Calculated properties

According to HSE, Tc replacing Ge (Tc(Ge)) in argutite (GeO2) (charge -1, spin 1, about D2h symmetry, nucleus: Ge with 6 O at 1.83 to 1.93 Å, 2.9 Å from the atom with the most spin, mean of 2 alike) (remark: the isotropic part lacks core polarization) has an isotropic ⁷³Ge hyperfine coupling a of 4.77 MHz and an axial ⁷³Ge hyperfine coupling b (A∥ = a + 2b) of 0.09 MHz. At the DD-PBE0 on HSE06 geometries level, Cu on a lattice site (Cu(Ge)) in diamond-cubic Ge (Fd-3m) (at the measured lattice, charge -1, spin 1, about C3v symmetry, nucleus: Ge with 4 Ge at 2.44 to 2.45 Å, 3.96 Å from the atom with the most spin, mean of 3 alike) (remark: the ground state is unsure; probably depends on the cell's size; sensitive to the k-mesh; the isotropic part lacks core polarization) shows an isotropic ⁷³Ge hyperfine coupling a of -1.91 MHz and an axial ⁷³Ge hyperfine coupling b (A∥ = a + 2b) of -0.53 MHz.